HSE06 predicts that Sc on Si's site next to interstitial F in 4H-SiC in P63mc (4H polytype, charge +1, spin 1/2, on the quasi-cubic site of Si, about Cs symmetry, nucleus: Si with 4 C at 1.86 to 1.89 Å, 4.47 Å from the atom with the most spin, mean of 2 alike) (remark: rough, as it's sensitive to the k-mesh; the isotropic part lacks core polarization) has a ²⁹Si a_iso of -2.66 MHz and an A_dip(²⁹Si) (A∥ = A_iso + 2A_dip) of -2.50 MHz.